DFT results

DFT (r2SCAN) gives BaTeO3 (P21/m) an average of the 3 shortest interatomic distances from the Te site of 1.870 Å.
r2SCAN+rVV10 predicts that PtPdTe4 (P21/c, no. 14) has an average of the 3 shortest interatomic distances from the Te site of 2.734 Å.
r2SCAN+D3(BJ) gives NbSn2PtTe8 (P2/m, no. 10) an average of the 3 shortest interatomic distances from the Te site of 2.861 Å.
DFT (r2SCAN) predicts that AgAuTe2 (C2/m, no. 12) has an average of the 3 shortest interatomic distances from the Te site of 2.706 Å.
r2SCAN+D3(BJ) gives GaTeCl (P21/m, no. 11) an average of the 3 shortest interatomic distances from the Te site of 2.660 Å.